First-principles data

At the PBE level, a (110) slab of Heusler Ni$_2$MnSb in Fm$\bar{3}$m, #225 (film thickness 4.2 Å) (remark: doubtful: it includes the strain energy of another functional's geometry) shows a surface energy of 0.9 J/m².
At the PBEsol level, a (111) slab of face-centered cubic Pd (film thickness 9.0 Å) shows a surface energy of 1.6 J/m². When Pd (fcc, Fm-3m) is measured, the mean surface energy is 2.1 J/m².
According to PBE, the (100) surface of VWN2 in Imm2 (7.1 Å film) has a surface energy of 2.6 J/m².
At the PBEsol level, a (001) slab of orthorhombic MoW$_2$Si$_6$ in C222, #21 (film thickness 13.2 Å) shows a surface energy of 2.2 J/m².
According to PBEsol, a (10$\bar{1}$0) slab of trigonal MoVN$_2$ in P$\bar{3}$m1, #164 (film thickness 4.8 Å) has a surface energy of 2.3 J/m².
According to optB86b-vdW, a (010) slab of MnP-type PdGe in Pnma, #62 (film thickness 7.0 Å) (remark: doubtful: it includes the strain energy of another functional's geometry) has a surface energy of 1.4 J/m².
At the LDA (VWN) level, a (001) slab of cubic MnS in Fm$\bar{3}$m, #225 (film thickness 14.9 Å) (remark: not the ground state; doubtful: it includes the strain energy of another functional's geometry) shows a surface energy of 0.6 J/m².
At the PBE level, a (10$\bar{1}$0) slab of NiAs-type CrTe in P6$_3$/mmc, #194 (film thickness 3.6 Å) shows a surface energy of 0.4 J/m².
According to LDA, the (010) surface of InGaAl2Sb4 in Cm (8.8 Å film) (remark: doubtful: it includes the strain energy of another functional's geometry) has a surface energy of 0.6 J/m².
According to PET-OMAD-S (machine-learned potential), the (11-20) surface of PdPtTe2 in R3m (8.0 Å film) has a surface energy of 0.8 J/m².
At the PBEsol level, the (001) surface of rock-salt HfN in Fm-3m (9.0 Å film) shows a surface energy of 1.8 J/m².
According to PBEsol, a (11$\bar{2}$0) slab of hexagonal Y$_2$La in P$\bar{6}$m2, #187 (film thickness 5.4 Å) has a surface energy of 1.0 J/m².